DFT results

Crystal & Space group & Method & Result \\
\hline
tetragonal Ag2 B1 Ga1 Se4 & No. 82 & DFT-r2SCAN & single-crystal elastic constant C16 0.9 GPa \\
trigonal Ru2 V4 W3 & No. 164 & DFT-r2SCAN & single-crystal elastic constant C11 437 GPa; single-crystal elastic constant C12 185 GPa; single-crystal elastic constant C13 195 GPa; single-crystal elastic constant C33 420 GPa; single-crystal elastic constant C44 140 GPa; single-crystal elastic constant C14 20.4 GPa \\
hexagonal Hf2 Nb1 Zn6 & No. 191 & DFT-r2SCAN & single-crystal elastic constant C11 244 GPa; single-crystal elastic constant C12 64.2 GPa; single-crystal elastic constant C13 90.0 GPa; single-crystal elastic constant C33 195 GPa; single-crystal elastic constant C44 93.6 GPa \\
orthorhombic Ca1 Cu1 Si3 Y1 & No. 69 & DFT-r2SCAN & single-crystal elastic constant C11 218 GPa; single-crystal elastic constant C12 36.4 GPa; single-crystal elastic constant C13 59.7 GPa; single-crystal elastic constant C22 130 GPa; single-crystal elastic constant C23 35.7 GPa; single-crystal elastic constant C33 216 GPa \\
rhombohedral Au1 Ba6 N1 Pt2 & No. 146 & DFT-r2SCAN & single-crystal elastic constant C11 43.1 GPa; single-crystal elastic constant C12 23.6 GPa; single-crystal elastic constant C13 21.2 GPa; single-crystal elastic constant C33 47.0 GPa; single-crystal elastic constant C44 11.5 GPa; single-crystal elastic constant C14 -1.0 GPa \\
monoclinic Cu1 In1 S3 Sr1 & No. 11 & DFT-r2SCAN & single-crystal elastic constant C46 1.4 GPa \\
tetragonal Ca1 Mg14 O16 V1 & No. 123 & r2SCAN+U & single-crystal elastic constant C11 309 GPa; single-crystal elastic constant C12 92.1 GPa; single-crystal elastic constant C13 88.6 GPa; single-crystal elastic constant C33 306 GPa; single-crystal elastic constant C44 137 GPa; single-crystal elastic constant C66 139 GPa \\
Sc4MnRh5 & P4/mmm & DFT-r2SCAN & single-crystal elastic constant C11 255 GPa; single-crystal elastic constant C12 105 GPa; single-crystal elastic constant C13 101 GPa; single-crystal elastic constant C33 260 GPa; single-crystal elastic constant C44 63.3 GPa; single-crystal elastic constant C66 67.0 GPa \\
hexagonal Hf1 S8 V4 & No. 194 & DFT-r2SCAN & single-crystal elastic constant C11 146 GPa; single-crystal elastic constant C12 15.7 GPa; single-crystal elastic constant C13 36.0 GPa; single-crystal elastic constant C33 148 GPa; single-crystal elastic constant C44 50.8 GPa \\
RhCuAl2 & Cmme & DFT-r2SCAN & single-crystal elastic constant C11 349 GPa; single-crystal elastic constant C12 95.0 GPa; single-crystal elastic constant C13 84.3 GPa; single-crystal elastic constant C22 329 GPa; single-crystal elastic constant C23 99.3 GPa; single-crystal elastic constant C33 335 GPa \\
orthorhombic Pr1 Se1 Te2 & No. 63 & r2SCAN+rVV10 & single-crystal elastic constant C44 14.7 GPa; single-crystal elastic constant C55 56.6 GPa; single-crystal elastic constant C66 14.6 GPa \\
trigonal ordered Cs$_{1.5}$Na$_{0.5}$WO$_4$ & No. 164 & DFT-r2SCAN & single-crystal elastic constant C11 45.5 GPa; single-crystal elastic constant C12 22.2 GPa; single-crystal elastic constant C13 8.5 GPa; single-crystal elastic constant C33 72.5 GPa; single-crystal elastic constant C44 8.2 GPa; single-crystal elastic constant C14 3.2 GPa \\